Computed values

[r2SCAN meta-GGA] rutile GeO2 [P42/mnm], F on O's site next to Ga on Ge's site, charge 0, atom: F with 2 Ge at 1.98 to 2.03 Å, 1 Ga at 2.07 Å and 1 O at 2.46 Å, part of the defect: net Bader charge on F in the ground state = -0.78 e